Simulation summary

rutile SnO2(110), hydroxylated with 4.7 terminal OH/nm² and 4.7 bridging OH/nm², reaction O-H* + Sn(NEtMe)4 → O-Sn(NEtMe)3* + HNEtMe (first ligand exchange), 1.29 nm² supercell; r2SCAN+rVV10 (remark: other bonds change too; sensitive to the slab's thickness); length of the newly formed Sn-O bond in the product 2.04 Å